First-principles data

We ran r2SCAN+rVV10 on a surface O atom (bonded to H and 2 Hf, and to Al of the adsorbate; 0.1 Å above the adsorbate-free surface's top heavy atom; one of 2 alike) beside reacted AlCl3 (split into AlCl2 (on Hf and O) and Cl (on Hf)) on hydroxylated monoclinic HfO₂ (001) facet with 7.6 μ-OH groups per nm² (adsorbed at an areal density of 0.95/nm²) (remark: other products may be lower) and found that its r(O-H) is 0.96 Å, its shortest O–Hf bond length is 2.25 Å, its longest O–Hf bond length is 2.26 Å and its surface–adsorbate O–Al bond length is 1.93 Å.
When an F atom (in F4W; bonded to W) of the adsorbed product of the step O-H* + O-WF5* → (O)2WF4* + HF (earlier: WF6 binds at O-H and loses F as HF) on amorphous InGaZnO₄ surface with OH at an areal density of 6.9 nm⁻² (adsorbed at an areal density of 0.86/nm²) is calculated with PBEsol ΔSCF on r2SCAN+rVV10 geometries (remark: not checked against measurements; one small patch, and a learned potential made the glass; the surface is metastable, as it has a lower form; the product may have lower forms; less sure, as electrons probably drifted into a level that the hole pulls down), the F 1s binding energy shift relative to F bonded to W in gas-phase WF₆ is -2.88 eV.
We ran r2SCAN+rVV10 on the reaction Si-H + H2S → Si-SH + H2 of one molecule with one Si-H bond in amorphous hydrogenated silicon carbide (a-SiC:H) containing 42 at.% hydrogen (Si₄₀C₄₄H₆₀ model) (at one 1.51 Å bond picked as typical, with the attacked Si bonded to 1 H and 3 C, and the leaving H to 1 Si, at the transition state) (remark: the glass is a bond-switching model) and found that its imaginary frequency ωi of the unstable mode in an otherwise rigid glass is 459 cm^-1, its leaving-group distance d(Si–H_lg) at the attacked Si is 2.00 Å, its Si(attacked)–S(molecule) distance is 3.06 Å, its separation of the migrating hydrogen from the molecule-derived sulfur is 1.85 Å and its r(H···H) between the transferring and leaving atoms is 0.85 Å.
When the transition state of the gas-phase ligand exchange Rh(hfac)(CO)2 + BH3 → RhH(CO)2 + BH2OC(CF3)(CHC(CF3)(O)) (singlet path, step 2 of 2; hfac: hexafluoroacetylacetonate) is calculated with ωB97X-D3(BJ), the r_B–O (bond formed during the reaction) is 1.49 Å and the B-O Mayer bond order (bond formed by the reaction) is 0.85.
We ran DFT (LDA) on the perovskite compound KTaO₃ ((110) film at -2% biaxial strain, space group Cmmm, pseudocubic axes a ≤ b, single domain at 0 K and fixed strain) (remark: the same calculation in r2SCAN+rVV10 missed its lab check; a very soft mode makes the permittivity uncertain normal to the film; functionals disagree on whether it's polar; the soft mode is very sensitive to the pseudopotentials) and found that its smallest eigenvalue of the static dielectric tensor is 48.1, its middle principal value of the diagonalised static permittivity tensor is 286 and its largest principal static dielectric constant is 1110.
When La_Al in Al₃Ni₂ (P3̄m1, trigonal) (lowest-energy inequivalent site) is calculated with DFT-r2SCAN (remark: not checked against measurements), the La impurity formation energy, referenced to bulk La and bulk Al is 2.73 eV.
We ran r2SCAN+rVV10 on a surface Ta atom (bonded to 10 Ta, and to 3 C of the adsorbate; 0.1 Å below the adsorbate-free surface's top heavy atom) beside reacted hexafluorobutadiene (split into 4 × F (on Ta) and C4F2 (on Ta)) on pristine Ta(110) (adsorbed at an areal density of 0.81/nm²) (remark: other products may be lower) and found that its minimum bond distance r_min(Ta–Ta) is 2.76 Å, its maximum Ta–Ta bond length is 3.43 Å, its shortest Ta–C bond length to the adsorbate is 2.21 Å and its Ta-C bond length to adsorbate (max) is 2.34 Å.
When Cu_C in zinc-blende silicon carbide (net charge +2, 1 unpaired e⁻, 1E20 defects/cc, free-carrier scattering omitted) is calculated with HSE06 (partly with r2SCAN force constants) + T-matrix and Boltzmann transport (remark: the same calculation in r2SCAN missed its lab check on dopants that give free carriers; the defect's scattering is probably a little low; leaves out scattering by the defect's spin or reorientation; may not be converged in the phonon mesh; rough, as its electronic state depends on the k-points), the lattice contribution to thermal conductivity at 300 K including boundary scattering with Lb = 20 nm is 27.5 W/mK, the lattice contribution to thermal conductivity at 300 K including boundary scattering with Lb = 100 nm is 53.5 W/mK and the lattice contribution to thermal conductivity at 300 K including boundary scattering with Lb = 1000 nm is 76.9 W/mK.
We ran harmonic transition-state theory on optB88-vdW//rev-vdW-DF2 on splitting of chemisorbed CH₃CHCHC(CH₃)O into adsorbed CH₃CCHC(CH₃)O and a hydrogen adatom on Al-terminated NiAl(100) (remark: the same calculation in rev-vdW-DF2 missed its lab check on barriers) and found that its log10 of the rate constant of the forward reaction in s⁻¹ at 200 °C is 2.3, its log10 of the rate constant of the forward reaction in s⁻¹ at 300 °C is 4.3, its log10 of the rate constant of the forward reaction in s⁻¹ at 400 °C is 5.7, its log10(k_rev/s⁻¹) at 300 °C, per site at unit coverages is 2.6 and its log10 of the reactive sticking probability at 300 °C is 0.0.
When a nearest-neighbor Y_Al–C_O pair in α-aluminium oxide (most stable geometry for each charge state) is calculated with DD-r2SCAN (remark: the supercell may bias an open shell's anisotropy; not checked against measurements), the formation energy sensitivity to equibiaxial tensile strain in the (001) plane for the defect with charge 0, ∂E_form/∂ε is -568 meV/%, the rate of change of the formation energy with uniaxial-stress tensile strain along [100], q = 0, lowest value over orientations is -237 meV/% and the strain sensitivity of the defect formation energy under [100] uniaxial tensile stress, signed maximum over orientations (q = 0) is -169 meV/%.
When the elementary step MoF₅* → MoF₄* + F* on CH₃-covered Mo(110) with 7.1 preadsorbed CH₃ per nm² (1.12 nm² of surface per periodic cell) is calculated with RPBE//rev-vdW-DF2 (remark: the layer rearranges into a higher form than its reference, and a lower one may exist; the barrier may be too high, as the path starts above the reactants' lowest state), the activation barrier relative to the adsorbed reactant is 0.63 eV.
We ran DD-PBE0 on HSE06 geometries on Cr on Ga's site in zinc-blende GaAs (F-43m) (charge -1, spin 2, about Cs symmetry, nucleus: As with 3 Ga at 2.41 to 2.44 Å and 1 Cr at 2.48 Å, 2.48 Å from the atom with the most spin) (remark: the isotropic part lacks core polarization) and found that its Fermi contact hyperfine constant of ⁷⁵As is -32.8 MHz and its ⁷⁵As anisotropic HFCC (A∥ − A_iso)/2 is -6.78 MHz.